Computed values

r²SCAN predicts that Zr3NiPt2 [Cmcm] has a total magnetic moment per atom of 0.00 μB/atom.
r2SCAN+rVV10 gives delta-TaN a formation enthalpy of -1.05 eV/atom. Experimentally, TaN (hexagonal) has a formation enthalpy of -251 kJ/mol, or -1.3 eV/atom (298 K).
r²SCAN predicts that CaLu3BiSi3O13 [P-3] has an elastic shear modulus of 60 GPa and an E of 157 GPa.
r2SCAN+rVV10 gives Nb7S12F [R3] a mean atomic volume of 18.7 Å³/atom.
r²SCAN predicts that RaLaY4O8 [Pmn21] has a mean atomic volume of 15.3 Å³/atom.
r2SCAN+rVV10 gives eulytite (Bi4Si3O12) a hole self-trapping energy of 0.27 eV and a position of the hole polaron level relative to the valence band edge of 0.87 eV.
r2SCAN+rVV10 predicts that In2Al2SbAs3 [C2] has a total magnetic moment per atom of 0.00 μB/atom.
HSEsol gives K8Ba8BiNb7S32 [Pm] a total magnetic moment per atom of 0.00 μB/atom.
r²SCAN predicts that the (210) surface of Zr5Te4 [I4/m] has a work function Φ of 3.51 eV.
r2SCAN+rVV10 predicts that the (210) surface plane of NaPtGa2 [Pnma] has a work function Φ of 3.51 eV.
HSE gives CaBi2O4 [C2/c] a computed Eg of 3.87 eV.
DD-RSH-CAM with spin-orbit coupling gives In2AlAs3 [Cmc21] a computed DD-RSH-CAM minimum direct gap minus fundamental gap of 0.00 eV.
r²SCAN predicts that the (110) surface plane of ZrOs [Pm-3m] has a work function Φ of 4.34 eV.
r²SCAN predicts that Ba2LaFe3O8 [P4/mmm] has a B0 of 138 GPa.
r2SCAN+rVV10 predicts that Pd2Te3S [P63/mmc] (non-spin-polarized) has a formation enthalpy of -0.30 eV/atom.
r²SCAN predicts that Pd4Ag3Hg [R-3m] has an elastic shear modulus of 41 GPa and an E of 112 GPa.
r²SCAN predicts that the (1-11) surface plane of Cu5InSi2Se8 [P1] (remark: may be polar) has a surface energy σ of 0.33 J/m².
r2SCAN+rVV10 predicts that alpha-VO(SO4) [P4/n] has an elastic shear modulus of 56 GPa and an E of 133 GPa.
r²SCAN gives the (010) surface plane of CrB-type CaSi [Cmcm] (remark: on (010), next to Ca and Si, at a higher saddle than the lowest, with the bond at 1.30 Å) a r2SCAN transition-state energy for N2 dissociation of 1.020 eV.
r²SCAN predicts that the (013) surface plane of Pd2RhTe3 [Pnma] has a surface energy σ of 0.51 J/m².
r²SCAN gives the (01-12) surface plane of Co2AgTe [P-3m1] (remark: perhaps lowered by a distortion) a surface energy σ of 0.25 J/m².
the RPA on formation and cohesion (on r2SCAN's orbitals) gives Ti4Ge3 [I-43d] (remark: from hcp Ti) a RPA-calculated E_form of -0.63 eV/atom.
r²SCAN gives SrGeN2 [Pbca] (non-spin-polarized) a formation enthalpy of -0.67 eV/atom.
r²SCAN gives the (123) surface plane of Ce7Y2Pt2Pa2O24 [Immm] an adsorption energy of NH3 at a cation site of -2.40 eV.
r2SCAN+rVV10 gives the (100) surface plane of Sr3AlN3 [P21/c] a surface energy σ of 0.86 J/m².
the study of a defect (r2SCAN, against HSE06's band edges) gives a Ni-for-Cu substitution (Ni(Cu)) in Li5CuS3 [C2/c] an energy of formation of the defect with the Fermi energy at the gap centre, in the growth limit that favours it of 0.99 eV.
HSE gives Rh7Au5Be10 [Amm2] a computed Eg of 0.00 eV.
r²SCAN predicts that Na3TaO4 [C2/m] has an elastic shear modulus of 50 GPa and an E of 124 GPa.
HSE gives LiCaCuZrF8 [I-4] a total magnetic moment per atom of 0.00 μB/atom.
r²SCAN predicts that the (501) surface plane of Cu4Mg4NiO9 [Imm2] (remark: may be polar) has a surface energy σ of 0.97 J/m².
r2SCAN+U predicts that K3Ni2IO9 [P63/mmc] has a B0 of 44 GPa.
r²SCAN predicts that the (0001) surface plane of CaRhTeO6 [P312] has an adsorption energy of H2O at a cation site of -1.19 eV, an adsorption energy of NH3 at a cation site of -1.08 eV and a ΔΔE_ads(H2O − NH3) at a metal/metalloid ion site of -0.11 eV.